Simulation summary

wurtzite aluminium nitride, N vacancy adjacent to N-site C, defect charge of +2 / r²SCAN / Bader charge on a single Al atom at 1.4 Å from the defect centre: 2.23 e / Bader charge on a single Al atom at 2.1 Å from the defect centre: 2.38 e / Bader charge on a single N atom at 2.7 Å from the defect centre: -2.40 e / Al Bader charge averaged over 2 atoms located 2.7 Å from the center of the defect: 2.31 e / Al Bader charge averaged over 2 atoms located 3.0 Å from the center of the defect: 2.37 e / N Bader charge averaged over 2 atoms located 3.5 Å from the center of the defect: -2.39 e
pristine RuAl(110), surface Al atom (bonded to 6 Ru and 4 Al, and to W of the adsorbate; 0.1 Å below the adsorbate-free surface's top heavy atom; one of 2 alike) beside reacted WCl6 (split into Cl4W (on Al and Ru) and 2 × Cl (on Al and Ru)), coverage 1.00 × 10¹⁴ cm⁻² / r2SCAN on r2SCAN+rVV10 geometries (remark: other products may be lower) / atoms-in-molecules (AIM) charge on Al in the ground state: 1.87 e / Bader charge on core-ionised Al, counting the hole's positive charge: 0.42 e
pristine NiAl(110), surface Al atom (bonded to 6 Ni and 4 Al, and to Cl of the adsorbate; level with the adsorbate-free surface's top heavy atom; one of 2 alike) beside reacted SiMe2Cl2 (split into C2H6ClSi (on Al and Ni) and Cl (on Al and Ni)), coverage 1.08 × 10¹⁴ cm⁻² / r2SCAN on r2SCAN+rVV10 geometries (remark: other products may be lower) / atoms-in-molecules (AIM) charge on Al in the ground state: 1.78 e / Bader charge on core-ionised Al, counting the hole's positive charge: 0.35 e
clean (0001)-oriented α-Al2O3 surface, surface Al atom (bonded to 6 O; 0.7 Å below the adsorbate-free surface's top heavy atom) beside reacted Cl2 (split into Cl (on O) and Cl (on Al)), coverage 0.73 × 10¹⁴ cm⁻² / r2SCAN on r2SCAN+rVV10 geometries (remark: other products may be lower) / atoms-in-molecules (AIM) charge on Al in the ground state: 2.49 e / Bader charge on core-ionised Al, counting the hole's positive charge: 2.93 e
clean Al(111) surface, surface Al atom (bonded to 6 Al, and to Cl and Mo of the adsorbate; 0.4 Å above the adsorbate-free surface's top heavy atom) beside intact adsorbed MoO2Cl2, coverage 0.91 × 10¹⁴ cm⁻² / r2SCAN on r2SCAN+rVV10 geometries (remark: partly dissociated, with a bond stretched by over 18%; at best metastable, as a reacted form is lower) / atoms-in-molecules (AIM) charge on Al in the ground state: 0.65 e / Bader charge on core-ionised Al, counting the hole's positive charge: -0.48 e
zinc-blende AlAs [F-43m], vacancy of As, charge +1 / r²SCAN (remark: the vacancy's electrons may be shared out unevenly) / Al Bader charge averaged over 4 atoms located 2.4 Å from the center of the defect: 1.56 e / As Bader charge averaged over 12 atoms located 4.0 Å from the center of the defect: -1.97 e
a-Al2O3 between two W(110) contacts (6.2 extra O/nm²), Al atom (bonded to 3 O at 1.76 to 1.79 Å and 1 W at 2.81 Å; 3.3 Å from the defect's centre; 2.6 Å into the amorphous Al2O3 from the electrode's outer plane) at Cl on O's site (1.8 Å into the amorphous Al2O3 from the electrode's outer plane) in a stack / r²SCAN (remark: one small model of the interface; the stack has a lower, rebuilt form; includes a wider rearrangement of the stack; atoms move off their sites) / aluminum net charge from Bader partitioning of the ground-state density: 2.35 e / number of electrons gained by the core-ionized atom in bands within ~1 eV of EF: 0.01
Si(100)-(2×1), with one OH and one H on each dimer, and every OH on the same side of the row, Al atom (bonded to O and 2 C, and to O of the surface) of intact adsorbed AlMe2(OiPr), coverage 0.85 per nm² / r2SCAN on r2SCAN+rVV10 geometries / atoms-in-molecules (AIM) charge on Al in the ground state: 2.37 e / Bader charge on core-ionised Al, counting the hole's positive charge: 2.58 e / gain in QTAIM electron population of the adsorbate due to the core hole (exaggerates the charge transfer): 0.15
hafnium zirconate [Pc], Zr-site Al adjacent to Zr-site Al, polar orthorhombic phase, Hf and Zr in alternate (001) planes, charge -2, atom: Al with 6 O at 1.85 to 2.20 Å, part of the defect / r²SCAN / QTAIM atomic charge of Al in the ground state: 2.52 e
interstitial Al in amorphous LaAlO3, charge state +1, averaged over cells / r²SCAN (remark: a learned potential made the glass; a saddle is unconfirmed) / Q_Bader(Al) at the saddle point of the migration path: 1.21 e / N↑ − N↓ at the saddle point of migration: 0 μB / NN distance of Al (migration transition state, TS): 1.77 angstrom / E_strain of the glass (transition state of migration): 4.53 eV
α-cristobalite SiO2(101) surface with 4.9 single silanol groups per nm², Al atom (in C3H9AlNO; bonded to O and N, and to 2 O of the surface) of the adsorbed product of the step O-AlMe(OiPr)* + NH3 → O-Al(NH2)(OiPr)* + CH4 (earlier: AlMe2(OiPr) monomer binds at O-H and loses Me as CH4), coverage 0.61 × 10¹⁴ cm⁻² / r2SCAN on r2SCAN+rVV10 geometries (remark: the product may have lower forms) / atoms-in-molecules (AIM) charge on Al in the ground state: 2.46 e / Bader charge on core-ionised Al, counting the hole's positive charge: 2.90 e / gain in QTAIM electron population of the adsorbate due to the core hole (exaggerates the charge transfer): 0.26
titanium(III) nitride [Fm-3m], Al substituting for Ti at the unstable stacking fault for 1/2[1-10] slip on (110) / r²SCAN / Bader charge on Al at the site closest to the fault plane: 2.51 e / dNN(Al), site closest to fault plane: 1.898 angstrom / net atomic charge of Al from Bader analysis, far from the fault: 2.54 e / distance between Al and its closest neighboring atom, far from the fault: 2.044 angstrom / relaxation volume far from the fault: -2.0 Å^3
HfN [Fm-3m], Al migration by the interstitial mechanism / r²SCAN / Bader atomic charge of aluminum in the transition-state configuration: 1.78 e / magnetic moment of Al at the transition state: 0.0 μB / relaxation volume at the saddle point: 22.3 Å^3 / minimum Al-N distance at the transition state: 1.82 angstrom / minimum Al-Hf distance at the transition state: 2.24 angstrom
added Al atom in a-SiOCN (11% H), charge state 0, averaged over cells / r²SCAN (remark: the glass is a bond-switching model) / Al Bader charge, initial configuration of migration: 1.73 e / net spin moment at the start of migration: 1 μB / NN distance of Al (initial state, IS, of the migration path): 1.63 angstrom / elastic strain energy of the glass network at the start of migration: 7.54 eV
Ti2CN [I41/amd], vacancy-mediated Al diffusion, atomically ordered alloy, impurity substituting for titanium and paired with a vacant titanium site / r²SCAN / Bader atomic charge of aluminum in the transition-state configuration: 2.48 e / magnetic moment of Al at the transition state: 0.0 μB / relaxation volume at the saddle point: 3.5 Å^3 / minimum Al-N distance at the transition state: 2.00 angstrom / minimum Al-C distance at the transition state: 2.03 angstrom / minimum Al-Ti distance at the transition state: 2.49 angstrom
clean CoSi2(111) surface with Si–Co–Si trilayer termination, Al atom (bonded to O and 2 C, and to Co of the surface) of intact adsorbed AlMe2(OiPr), coverage 0.91 × 10¹⁴ cm⁻² / r2SCAN on r2SCAN+rVV10 geometries (remark: at best metastable, as a reacted form is lower) / atoms-in-molecules (AIM) charge on Al in the ground state: 2.23 e / Bader charge on core-ionised Al, counting the hole's positive charge: 1.81 e / gain in QTAIM electron population of the adsorbate due to the core hole (exaggerates the charge transfer): 1.04
an extra Al atom in fluorosilicate glass (SiOF) with 7% F, charge +1, mean over cells / r²SCAN (remark: the glass is a bond-switching model) / Al Bader charge, initial configuration of migration: 2.54 e / net spin moment at the start of migration: 0 μB / NN distance of Al (initial state, IS, of the migration path): 1.67 angstrom / elastic strain energy of the glass network at the start of migration: 9.84 eV
copper [Fm-3m], substitutional Al impurity / r²SCAN / partial charge on aluminum from Bader analysis: 1.76 e / Al site moment, m(Al): 0.0 μB / relaxation volume: 2.6 Å^3 / shortest Al-Cu interatomic distance: 2.54 angstrom
one Al atom on free-standing monolayer 1T-PtS2 with two S vacancies, one in each face and as close as they can be, where it lands / r2SCAN+rVV10 / atoms-in-molecules (AIM) charge on Al: 2.00 e / Hirshfeld-partitioned spin magnetization on Al: 0.05 μB / N↑ − N↓: 1 μB / nearest-neighbour Al–Pt distance: 2.31 angstrom